First-principles data

SOGGA gives the point defect As_S in Rb₂Cu₂STe (space group No. 38) (1-in-6 replacement) a net spin moment of the cell of 0.999 μB and a largest spin moment on one atom of 0.244 μB.
r2SCAN predicts that the neutral point defect V_Pt in Fe₂PtNi (space group No. 139) (calculated in a cell of 32 atoms) (remark: doubtful) has a net spin moment of the cell of 56.62 μB.
GAM predicts that a neutral O vacancy (site 4 of 4) in ZnV2O4 (space group R3m) (28-atom cell) has a net spin moment of the cell of 16 μB and a largest spin moment on one atom of 2.130 μB.
LDA gives the point defect Ir_Co in ScHfRuCo (space group No. 216) (1-in-8 replacement) (remark: doubtful) a net spin moment of the cell of 0.014 μB.
r2SCAN gives the neutral point defect V_Sn in SnGe₃Si₂N₈ (space group No. 166) (calculated in a cell of 56 atoms) a net spin moment of the cell of 4 μB and a largest spin moment on one atom of 0.431 μB.
r2SCAN+rVV10 gives the point defect Pb_Ta in Ba₂LaTaO₆ (space group No. 148) (1-in-4 replacement) a net spin moment of the cell of 1 μB and a largest spin moment on one atom of 0.146 μB.
r2SCAN predicts that the neutral point defect Al_Ta in LiTaCoAl (space group No. 216) (calculated in a cell of 32 atoms) has a net spin moment of the cell of 2 μB and a largest spin moment on one atom of 0.349 μB.
r2SCAN gives the point defect Te_Nb in ferroelectric LiNbO₃ (space group No. 161) (7.14% Te substitution) a net spin moment of the cell of 1 μB and a largest spin moment on one atom of 0.151 μB.